Computed values

- cleavage of the GaHF–Cl bond in gas-phase GaHFCl: B2GP-PLYP-D3(BJ)//ωB97X-D3(BJ) (remark: not checked against measurements) 0 K bond dissociation energy 4.32 eV
- the gas-phase dissociation Ni(CO)2(NMe3) → Ni(CO)(NMe3) + CO: r²SCAN-D4//ωB97X-D3(BJ) (remark: not checked against measurements) 0 K bond dissociation energy 1.62 eV
- cleavage of the SCl–O bond in gas-phase SOCl: r²SCAN-D4//ωB97X-D3(BJ) (remark: not checked against measurements) 0 K bond dissociation energy 5.03 eV
- cleavage of the MoBr2–O bond in gas-phase MoOBr2: B2GP-PLYP-D3(BJ)//ωB97X-D3(BJ) (remark: not checked against measurements) 0 K bond dissociation energy 6.89 eV
- cleavage of the AlO–Cl bond in gas-phase AlOCl: PBE0-D3(BJ)//ωB97X-D3(BJ) (remark: not checked against measurements) 0 K bond dissociation energy 4.26 eV
- As + Br dissociation channel of the isolated AsBr molecule: B2GP-PLYP-D3(BJ)//ωB97X-D3(BJ) (remark: not checked against measurements) 0 K bond dissociation energy 2.59 eV
- gas-phase dissociation SiF2(OEt) → SiF2 + OEt: ωB97M-V//ωB97X-D3(BJ) (remark: not checked against measurements; a structure keeps a stray imaginary mode) 0 K bond dissociation energy 2.60 eV
- the gas-phase dissociation nPrNH2 → NH2CH2CH2 + CH3, parent molecule: propylamine: PBE0-D3(BJ)//ωB97X-D3(BJ) (remark: not checked against measurements) 0 K bond dissociation energy 3.69 eV